Simulation summary

When orthorhombic Al2GaN2As in Imm2 is calculated with PBE, the lowest optical phonon at the zone centre (negative if imaginary) is 116.8 cm⁻¹. When trigonal Mo2SSe3 in P3m1 (-0.75% biaxial strain in the (0001) plane) is calculated with GFN1-xTB (tight binding) (remark: doubtful: it relaxed to a cell whose proportions differ from the given one's by over 8%), the calculated band gap is 0.9 eV. We ran PBEsol on tetragonal Al2In3P5 in I-4m2 (+1% biaxial strain in the (001) plane) and found that its electron effective mass is 0.15 electron masses. We ran LDA on tetragonal Re2Nb in I4/mmm (remark: doubtful) and found that its mean Fermi velocity is 5.947 10⁵ m/s. We ran PBEsol on tetragonal TiHf3C4 in P4/mmm (remark: without LO-TO splitting) and found that its highest zone-center phonon is 715 cm⁻¹. When tetragonal Al2Ni9Ge in P4/mmm (+2.25% biaxial strain in the (100) plane) is calculated with LDA (remark: doubtful), the density of states within about 0.4 eV of the Fermi level is 0.814 states/eV per atom and the spin polarisation near the Fermi level is -14.50 %. We ran SevenNet-l3i5 (machine-learned potential) on trigonal Al2Nb3Ti3C4 in P-3m1 and found that its formation energy is -0.7 eV per atom. When Ta3VO10 in Pm (-1.5% biaxial strain in the (100) plane) is calculated with PET-MAD-S 1.6 (machine-learned potential), the lowest optical phonon at the zone centre (negative if imaginary) is -81.86 cm⁻¹.